Q: What does r2SCAN+rVV10 give for Bi2CrSbS6 [P21/m]?
A: The density is 5.56 g/cm³, the energy above competing phases is 30 meV/atom and the cohesive energy is 3.56 eV/atom.

Q: What does r2SCAN+U give for Gd2V2O7 [P-1, triclinic]?
A: The density is 6.14 g/cm³ and the energy above competing phases is 80 meV/atom.

Q: What does HSE06 fit to orders give for CsTlMnCl6 [F-43m, cubic] (transition: Néel)?
A: The mean-field Néel temperature by the fit to orders in HSE06 is 55 K, the Curie-Weiss temperature by the fit to orders in HSE06 is -165 K, the magnon bandwidth by the fit to orders in HSE06 is 11 meV and the magnon speed by the fit to orders in HSE06 is 8.9 km/s.

Task: estimate the r²SCAN result for VRu3Rh2Ir2 [Fmmm, orthorhombic].
Answer: formation energy -0.17 eV/atom

Task: estimate the r²SCAN result for YFe5O8 [F-43m, cubic].
Answer: magnetic moment 0.95 μB/atom

Q: What does r²SCAN give for BaGe2O4 [P2_1/c, monoclinic]?
A: The volume is 18.7 Å³/atom.

Q: What does r²SCAN give for Fe9Sn [P4/mmm, tetragonal]?
A: The shear modulus is 60 GPa and the Young's modulus is 156 GPa.

Task: estimate the r2SCAN+U+rVV10 result for FeZrF7 [C2/c, monoclinic].
Answer: volume 12.5 Å³/atom

Q: What does learned potential, on a structure that it relaxed and DFT didn't give for the (010) facet of Zr3N [Pnma, orthorhombic]?
A: The adsorption energy of H by a learned potential, on a structure that it relaxed and DFT didn't is -1.05 eV, the adsorption energy of N by a learned potential, on a structure that it relaxed and DFT didn't is -3.34 eV and the adsorption energy of H less that of N by a learned potential, on a structure that it relaxed and DFT didn't is 2.29 eV.

Task: estimate the HSE result for BaV2O2F8 [P-1, triclinic].
Answer: magnetic moment 0.00 μB/atom

Task: estimate the r²SCAN result for the (201) surface of W2CoB2 [P4/mbm] (no spin).
Answer: work function 4.86 eV

Task: estimate the r2SCAN+U result for AlVBO5 [P2_1/c, monoclinic].
Answer: largest atomic moment 0.74 μB, magnetisation 0.14 T and lead of parallel spins over the best other order 2 meV per magnetic atom

Task: estimate the rev-vdW-DF2 result for Pd3Sc2S6 [Im-3m, cubic].
Answer: magnetic moment 0.00 μB/atom

Task: estimate the r2SCAN+rVV10 result for (NO2)(PO3) [P6_3/m, hexagonal].
Answer: calculated band gap 2.38 eV

Q: What does r2SCAN+rVV10 give for CuNiFeKrS4 [C2/m]?
A: The density is 4.09 g/cm³, the energy above competing phases is 88 meV/atom, the cohesive energy is 3.65 eV/atom and the states at Fermi level is 0.33 per eV per atom.

Task: estimate the PBEsol+DMFT at 600 K with a fixed double counting result for Mn5Ge [Cmmm, orthorhombic].
Answer: magnetic ions' share of the states at the poorer edge of the gap by DMFT, taken as 0 if there is no gap or a wide band sets it 0.00 % and mean lasting moment of the Mn atoms by DMFT 3.10 μB